Crystal & System & Method & Remark & Result \\
\hline
bare W(110) & (cyclopentadienyl)tris(dimethylamido)zirconium adsorbed on a full inhibitor layer of aniline (bound by aniline → C6H6N* + ½ H2; 2.7 per nm²), less one molecule per cell,, 1.48 nm² cell & r²SCAN+rVV10 & - & d_min(C_molecule–W_surface) 2.15 Å; precursor Zr height above the top non-hydrogen atom of the undisturbed layer 1.9 Å; net Bader charge on the adsorbed molecule -1.17 e \\
clean Ru(0001) & reaction HfCp2Me2 → C12H15Hf* + H* (by C-H scission; HfCp2Me2 = bis(cyclopentadienyl)dimethylhafnium) at a full inhibitor layer of trimethoxy(propyl)silane (bound by Si(nPr)(OMe)3 → SiC6H15O3* + ½ H2; 1.9 per nm²), less one molecule per cell,, 1.57 nm² cell & optB88-vdW//r²SCAN+rVV10 & not checked against measurements & energy of the transition state with respect to the separated reactants -0.95 eV; barrier height measured from the adsorbed state 0.43 eV; shift of the transition-state energy by the inhibitor, inhibited less uninhibited surface, each at its best site 0.02 eV; E(adsorbed products) − E(separated reactants) -1.75 eV \\
bare TiN(100) & bis(N,N'-diisopropylacetamidinato)cobalt adsorbed, 1.78 nm² cell, gas at 10 Pa & transition-state theory on rev-vdW-DF2//r²SCAN+rVV10 & not checked against measurements; the adsorbed molecule has a nearly broken bond & log10 of the equilibrium site occupancy (fraction of sites) by the intact molecule at 250 °C, neglecting reactions 0.0 \\
amorphous SiO2 surface bearing 4.1 OH groups per nm² & reaction [C4H10O2Si]H* + Ru(EtCp)2 → [C4H10O2Si]Ru(EtCp)* + EtCpH (Ru(EtCp)2 = bis(ethylcyclopentadienyl)ruthenium) at a full inhibitor layer of butyltrihydroxysilane (bound by Si(nBu)(OH)3 + H* → SiC4H11O2* + H2O; 2.8 per nm²), less one molecule per cell,, 1.45 nm² cell, gas at 10 Pa & transition-state theory on optB88-vdW//r²SCAN+rVV10 & not checked against measurements; one patch of a glass that a learned potential made; the separated products may be too high; the slab has a lower form; with estimated vibrations & log10 of the desorption rate constant of the gaseous product in s⁻¹ at 250 °C 4.3 \\
amorphous HfO2 surface bearing 6.7 OH groups per nm² & (cyclopentadienyl)tris(dimethylamido)zirconium adsorbed on a full inhibitor layer of butanethiol (bound by BuSH + OH* → C4H9S* + H2O; 3.3 per nm²), 1.19 nm² cell & transition-state theory on HSE06-D3(BJ)//r²SCAN+rVV10 & not checked against measurements; one patch of a glass that a learned potential made; with estimated vibrations & Arrhenius desorption activation energy of the intact molecule at 250 °C 0.71 eV; log10[k_des,mol (s⁻¹)] at 150 °C 10.5; log10[k_des,mol (s⁻¹)] at 250 °C 12.1 \\
clean Cu(111) & reaction [C4H9S]* + Cu(hfac)2 → hfac* + [C4H9S]Cu(hfac)* (Cu(hfac)2 = bis(hexafluoroacetylacetonato)copper) at a full inhibitor layer of butanethiol (bound by BuSH → C4H9S* + ½ H2; 6.1 per nm²), 1.48 nm² cell & r²SCAN+rVV10 & not checked against measurements; a higher saddle may lie on the way; a surface atom is drawn up, over an unknown barrier; an inhibitor lifts off the surface, over an unknown barrier; includes a rearrangement of the surface; the top may be a constrained point on the way into the layer & energy of the transition state with respect to the separated reactants 1.92 eV \\